DFT results

Ca2Au5Si (space group I4mm) by r2SCAN → L* value 84, CIE 1976 a* coordinate 0.00, CIE b* 0.00, CIE 1976 a,b chroma 1
hexagonal BaPd₆Si₄ (space group P6̄m2) by r2SCAN → L* value 72, CIE 1976 a* coordinate 3, CIE b* 0.00, CIE 1976 a,b chroma 3
tetragonal HfIn₉La₂ (space group P4/mmm) by r2SCAN → L* value 86, CIE 1976 a* coordinate -1, CIE b* 3, CIE 1976 a,b chroma 3
hexagonal As₃AuCa₂Zn₂ (space group P6₃/mmc) by r2SCAN → L* value 71, CIE 1976 a* coordinate -4, CIE b* -4, CIE 1976 a,b chroma 6